Computed values

Within GW (G₀W₀@r²SCAN), orthorhombic Al2P2SZn in Pmn21 (start: r²SCAN) is found to have a theoretical band gap of 3.00 eV.

Within DD-r²SCANH, P4S3 in Pnma is found to have a theoretical band gap of 3.88 eV.

Within r²SCAN+U, rhombohedral MoO3V in R-3 is found to have a theoretical band gap of 1.33 eV.

monoclinic ordered ZrGe0.125Si0.875 in Pm was studied in PBEsol, where its theoretical band gap equals 0.00 eV.

tetragonal Cs3MoO5 in I4/mmm was studied in HSE06, where its theoretical band gap equals 3.45 eV.

tetragonal CaH2 in P42/mnm was studied in HSE06, where its theoretical band gap equals 4.08 eV.

Within r2SCAN, monoclinic N29Ti22 in C2/m is found to have a theoretical band gap of 0.00 eV.

Within HSE06, monoclinic S20Zn21 in Cm is found to have a theoretical band gap of 3.15 eV.

Within r²SCAN+U, orthorhombic Ba3Fe2O7 in Ccce is found to have a theoretical band gap of 0.46 eV.

cubic Al5CuO8 in P4332 was studied in HSE06 with spin-orbit coupling, where its theoretical band gap equals 3.22 eV.

Within HSE06, tetragonal Cu2Li2Rb2S2Se in I-4m2 is found to have a theoretical band gap of 1.99 eV.

Within HSE06, LiMgScTe3 in P-31m is found to have a theoretical band gap of 1.41 eV.

Within HSE06, cubic H3NaO4Si in P213 is found to have a theoretical band gap of 6.58 eV.

Within r2SCAN, monoclinic Cu2K2PtS4 in C2/m is found to have a theoretical band gap of 0.00 eV.

trigonal Bi2I3Y in P31m was studied in HSE06, where its theoretical band gap equals 1.86 eV.

Within HSE06, AgCd2AlTe4 in I-42m is found to have a theoretical band gap of 1.83 eV.

monoclinic AlInO3 in C2/m was studied in HSE06, where its theoretical band gap equals 4.31 eV.

Within r2SCAN, monoclinic Cl5CuK4 in C2/m is found to have a theoretical band gap of 3.85 eV.

Within HSE06+D3, monoclinic CdCu2Se3SnTe in Cm is found to have a theoretical band gap of 0.75 eV.

Within r²SCAN+rVV10, orthorhombic BiGe2Rh5 in Pbam is found to have a theoretical band gap of 0.00 eV.

K3Ir2H9 in R-3c was studied in HSE06, where its theoretical band gap equals 3.69 eV.

paraelectric ISSb was studied in HSE06, where its theoretical band gap equals 2.27 eV. Experiment gives ISSb (Pnma) an optical gap of 1.95 eV (paraelectric, 300 K, optical absorption edge).

zinc-blende AlAs in F-43m was studied in r²SCANh, where its theoretical band gap equals 2.26 eV. When it is measured, the band gap is 2.16 eV (approximate).

Within HSE06, orthorhombic ILa3O6Th in Cmcm is found to have a theoretical band gap of 3.89 eV.

tetragonal Ag2HgSe4Si in I-4 was studied in HSE06, where its theoretical band gap equals 1.33 eV.

Within HSE06, trigonal BMoSe3 in P-3m1 is found to have a theoretical band gap of 1.54 eV.

triclinic B6C6CuTi12 in P-1 (nonmagnetic calculation) was studied in r2SCAN, where its theoretical band gap equals 0.00 eV.

Within PBEsol, CaLa2O2 in I4/mmm is found to have a theoretical band gap of 0.00 eV.

tetragonal Cd2NaTe4Tl in I-42m was studied in r²SCAN+rVV10, where its theoretical band gap equals 0.95 eV.

Within HSE06, Pm2Zr2O7 in Ama2 (remark: 4f levels left out) is found to have a theoretical band gap of 5.42 eV.

Within HSEsol, orthorhombic H4LiY in Pban is found to have a theoretical band gap of 3.07 eV.

Within r²SCAN+rVV10, orthorhombic Ba9Bi2Te6 in Cmcm is found to have a theoretical band gap of 0.94 eV.